Within B3LYP-D4/C-PCM, the fourth transition state in the aqueous cleavage of the Ga-O bond of Ga(OH)2(H2O)-OGa(OH)2(H2O) (a cluster model of Ga2O3) by HO2⁻ (keeping its O-O bond) (3 further explicit waters, etchant at 1 mol/L, a path on which the metal first binds the new group; at this point: Ga-O breaks) is found to have a Ga-O distance (bond to the leaving group) of 2.701 Å and a magnitude of the imaginary frequency of 81 cm-1.
Interstitial Cu in alpha-Al2O3 [R-3c] (charge +2, spin 1/2, about Ci symmetry, nucleus: Cu with 6 O at 1.93 to 2.06 Å and 2 Al at 2.25 Å, part of the defect and with the most spin) was studied in r2SCAN on HSE06 geometries (remark: transition-metal guests' couplings missed their lab check; much of the isotropic part may be the PAW potential's error; the orbital term is left out, and may be large), where its isotropic ⁶³Cu hyperfine coupling a equals -253 MHz.
Within DD-r2SCAN, a B–B defect pair (B_Si–B_C) in 3C-SiC [F-43m, No. 216] (ground-state configuration in each charge state) (remark: not checked against measurements) is found to have a relaxation volume (charge -1, Fermi level at the valence band top) of -0.8 Å³, a relaxation volume (charge -1, Fermi level at the conduction band bottom) of -0.5 Å³, a slope of the formation energy with tensile biaxial strain in the (001) plane (charge -1, Fermi level at the valence band top) of 16 meV/%, a slope of the formation energy with tensile strain under uniaxial stress along [110] (charge -1, Fermi level at the valence band top, minimum over orientations) of 3 meV/% and a slope of the formation energy with tensile strain under uniaxial stress along [110] (charge -1, Fermi level at the valence band top, maximum over orientations) of 14 meV/%.
Within DFT-r2SCAN, H interstitial near the amorphous Al2O3/amorphous InGa3Zn2O8 interface (0.6 Å from interface 1 in a-Al2O3, bonded to 1 O for q = +1 and to 2 O for q = -1) (remark: one site in one model; one charge is only metastable; the H stays a proton, with its electrons on the stack's own atoms; the same calculation in HSE06 missed its lab check) is found to have a transition level above valence band of amorphous InGa3Zn2O8 (+1/0) of 4.38 eV and a transition level above valence band of amorphous InGa3Zn2O8 (+1/-1) of 2.62 eV.
Within transition-state theory on rev-vdW-DF2//r2SCAN+rVV10, bis(ethylcyclopentadienyl)ruthenium adsorbed on a full inhibitor layer of benzenethiol (bound by PhSH → C6H5* + S* + ½ H2; 1.9 per nm²) on bare (0001) face of ruthenium (cell footprint 1.57 nm²) (remark: not checked against measurements; with estimated vibrations) is found to have a Arrhenius activation energy of molecular desorption (250 °C) of 0.66 eV, a log10 of the rate constant of molecular desorption in s⁻¹ (150 °C) of 10.4, a log10 of the rate constant of molecular desorption in s⁻¹ (250 °C) of 11.9 and a log10 of the rate constant of molecular desorption in s⁻¹ (350 °C) of 12.9.
Within transition-state theory on optB88-vdW//r2SCAN+rVV10 (no better than guessing on published processes), the initial uptake of tricarbonyl(trimethylenemethane)ruthenium after the inhibitor aniline (100 Pa; a layer with a one-molecule gap in each cell wherever it stays) on bare NiSi(010), in the setting Pnma, whose b is the shortest axis versus amorphous SiO2 with 4.1 OH per nm² (precursor pressure of 10 Pa) (remark: r2SCAN+rVV10 missed its lab check on sticking probabilities; first steps on ideal surfaces, not a film's selectivity; one patch of a glass that a learned potential made; the reference surface relaxed to a lower form; the slab has a lower form; this approach missed its lab check on selectivity; uptake on NiSi(010) is rough) is found to have a log10 of the uptake rate on NiSi(010) over that on SiO2 (150 °C) of -1.5.
Within transition-state theory on ωB97M-V//r2SCAN+rVV10, (cyclopentadienyl)trimethoxohafnium adsorbed on AlN(0001) with every outermost Al atom capped, 75% by NH2 and 25% by NH3 (supercell area 1.00 nm², p_gas = 10 Pa) (remark: not checked against measurements; the polar slab has an unscreened field) is found to have a log10 of the equilibrium fractional coverage by the intact molecule, ignoring reactions (250 °C) of -9.0.
dissociative ionization of gaseous SiFClBrI into SiFClBr + I⁺ + 2 e⁻ by electron impact was studied in PBE0-D3(BJ)//ωB97X-D3(BJ) (remark: not checked against measurements), where its thermochemical threshold energy at 0 K equals 13.47 eV.